DFT results

When In substituting for one Ru atom in the first layer of the Ru(0001) surface is calculated with rev-vdW-DF2 (remark: this method missed its lab check on pure metals), the substitutional impurity formation energy (μ_In set by gaseous InH3 minus 3/2 H2, μ_Ru by bulk solid Ru) is -3.51 eV and the E_seg (vs. equivalent site 4.2 Å deep, negative when this site is preferred) is -2.50 eV. When the reaction SiMe2(nBu)(NMe2) → C8H20NSi* + H* (by C-H scission, with the H going to the surface's N; SiMe2(nBu)(NMe2) = butyl(dimethylamino)dimethylsilane) on bare TiN(100) (1.16 nm² cell) is calculated with optB88-vdW//r2SCAN+rVV10 (remark: not checked against measurements), the reaction energy before product desorption, relative to the separated reactants is -0.60 eV. We ran scalar-relativistic PBE0 on an isolated system of one neutral cobalt atom and one neutral osmium atom (lowest electronic state found, head-on collision, vs. center-of-mass energy) (remark: not checked against measurements; lacks spin-orbit coupling, which matters here) and found that its internuclear separation at closest approach for E = 1 eV is 1.725 Å, its internuclear separation at closest approach for E = 3 eV is 1.643 Å, its internuclear separation at closest approach for E = 10 eV is 1.473 Å, its internuclear separation at closest approach for E = 30 eV is 1.278 Å and its internuclear separation at closest approach for E = 100 eV is 1.057 Å. We ran HSE06 on r2SCAN geometries on a Zn atom (neighbours O at 1.90, 1.91 and 2.02 Å; H at 1.70 Å; nearest metal In at 2.97 Å; 1.7 Å from the defect) at an O vacancy holding one H (charge +1; as H on metal; the missing O was bonded to 3 In and 1 Zn; nearest metals Zn at 1.9 Å, In at 2.2 Å, In at 2.4 Å, In at 2.6 Å and In at 3.5 Å) in amorphous multicomponent oxide with In, Ga and Zn cations in a mole ratio of 2:1:1 (remark: such values missed their lab check; a learned potential made the glass) and found that its zinc-67 quadrupolar coupling C_Q is 19.6 MHz and its quadrupolar asymmetry is 0.24. We ran r2SCAN+rVV10 on one H2O molecule in amorphous-phase Ta2O5 (transition state at a single cell's bottleneck: centre to nearest atom of the empty glass 1.58 Å, shortest guest–glass separation H···O 1.45 Å) (remark: a learned potential made the glass; bonds of the glass change; for the intact gas, which may also react with the glass; the gas reacts beyond the saddle; one of the path's saddles is unconfirmed, so the barrier may be too low; a lower path may be missing) and found that its 7th highest harmonic vibrational wavenumber of the guest in the rigid glass is 510 cm⁻¹ and its 8th highest harmonic vibrational wavenumber of the guest in the rigid glass is 380 cm⁻¹. We ran HSE06 on r2SCAN geometries on an O atom (bonded to 2 In and 1 Zn; to 2 In, 1 Ga and 1 Zn without the defect; 1.60 Å from the defect) at an O vacancy holding two H (charge +2; as one H on metal and a hydroxyl; the missing O was bonded to 1 In, 1 Ga and 2 Zn; nearest metals Ga at 1.9 Å, Zn at 2.1 Å, Zn at 2.5 Å, In at 2.6 Å and Ga at 3.5 Å) in amorphous InGaZnO4 (cooled at 3 K/ps) (remark: such values missed their lab check; a learned potential made the glass; includes a lasting rearrangement of the glass) and found that its electric quadrupole coupling constant C_Q of the O-17 nucleus is 4.34 MHz. When gaseous AlFBr2 is calculated with rev-vdW-DF2//r2SCAN+rVV10 (remark: only r2SCAN+rVV10 has a lab check's verdict), the ΔE_dim per dimer, negative when the dimer is bound is -1.73 eV. We ran ωB97X-D3(BJ) on gaseous SnCl3(OMe)⁻ (doublet, anion of: trichloro(methoxo)tin) and found that its maximum bond angle θ(Cl-Sn-O) is 97 °. We ran r2SCAN+rVV10 on substitutional nitrogen at the O site in the 180° polarization domain wall lying on (100) in Pca2_1 Hf0.5Zr0.5O2 (DW with no tetragonal-mode reversal or polar-layer shift, alternating (001) cation planes, charge state -1, 3-coordinate O site at (0.25, 0.75, 0.25) of the nonpolar parent, 51 Å² of DW per defect, DW migration with O kept inside its cation tetrahedron) (remark: not checked against measurements; depends on the cell's width) and found that its ΔE‡ for motion of the undefected domain wall, same area of wall is 0.281 eV. We ran r2SCAN on an O atom (bonded to 1 Ga and 3 Zn; 2.32 Å from the defect) at interstitial H (charge -1; as a hydroxyl; nearest metals Zn at 2.2 Å, In at 2.5 Å, In at 2.6 Å, Ga at 2.7 Å and Zn at 2.7 Å) in amorphous multicomponent oxide with In, Ga and Zn cations in a mole ratio of 2:2:1 (remark: not checked against measurements; a learned potential made the glass; metals trap two of the electrons, and in HSE06 such forms are almost never as stable as charge +1; includes a lasting rearrangement of the glass; without the cell's charged background, about 0.2 eV higher per unit of positive charge; with the core hole its sign may differ) and found that its O 1s BE shift (initial state only) vs. mean O BE of the defect-free film is 0.60 eV and its O 1s binding energy shift in the initial-state approximation, relative to the same atom without the defect is 0.23 eV. We ran r2SCAN-D4//ωB97X-D3(BJ) on the gas-phase dissociative ionization e⁻ + Ru(CO)4(thf) → Ru(CO)3(thf) + CO⁺ + 2 e⁻ (thf: tetrahydrofuran) (remark: not checked against measurements) and found that its thermochemical threshold at 0 K is 15.10 eV. We ran r2SCAN on HSE06 geometries on the (Fe_i–Al_Si) defect complex in elemental silicon (charge 0, spin 3/2, about Cs symmetry, nucleus: Al with 4 Si at 2.38 to 2.49 Å and 1 Fe at 2.46 Å, part of the defect, 2.46 Å from the atom with the most spin) and found that its ²⁷Al quadrupolar coupling constant is -11.2 MHz and its N↑ − N↓ in the atom's Voronoi cell is 0.061 electrons.